DFT results

C7H5Br2NO2 (space group P-1), under 3 GPa pressure by TASK -> calculated minimum direct energy gap 3.227 eV
Mg5HgS4Se2 (space group P3m1), -3% biaxial strain in the (11-20) plane by MACE-MPA-0 (machine-learned potential) -> strain energy Es 9.011 meV/atom, average in-plane stress (tensile positive) -1.823 GPa
InScN2 (space group P3m1) by SevenNet-l3i5 (machine-learned potential) -> transverse wave speed cT in a polycrystalline solid 3.008 km/s, elastic-constant Debye temperature TD 413.0 K
CoIn3 (space group P4_2/mnm) by SCAN+rVV10 -> electronic DOS in a window of about ±0.4 eV centered on the Fermi energy 0.411 states/eV per atom
chlorine (Cl) (space group Cmce), under 1.5 GPa pressure by QSGW -> calculated bandgap 6.73 eV
Ag2I4BrCl (space group Pm) by PBEsol -> calculated bandgap 1.16 eV
MgNi2Zn3Si2 (space group P3m1) by PBEsol -> volume 13.5 Å^3/atom
As2SnTeSe4 (space group P1) by r2SCAN -> heat of formation -0.15 eV atom⁻¹